DFT results

HSE06 ΔSCF on r²SCAN+rVV10 geometries run on (101) face of alpha-cristobalite SiO₂ carrying 4.9 hydroxyls per square nanometre as single silanols, C atom (in C2H7HfO3Zn; bonded to 2 H, C and Zn) of the adsorbed product of the step Hf-O-H* + ZnEt2 → Hf-O-ZnEt* + C2H6 (earlier: HfCl4 binds at O-H and loses Cl as HCl, then H2O replaces the grafted group's Cl with OH, releasing HCl (three times)), coverage 0.61 per nm² (remark: not checked against measurements; the product may have lower forms) finished: core-level C 1s binding-energy shift (relative to C bonded to 2 H, C and Zn in gaseous ZnEt2) = 0.04 eV